Simulation summary

When InGa3Al2N6 [P3m1, #156] (+2% equibiaxial strain in (11-20)) is calculated with HSE06@PBE, the calculated VBM–CBM gap is 1.91 eV. When AlGaAs2 [Cm] is calculated with PBEsol, the calculated VBM–CBM gap is 1.03 eV.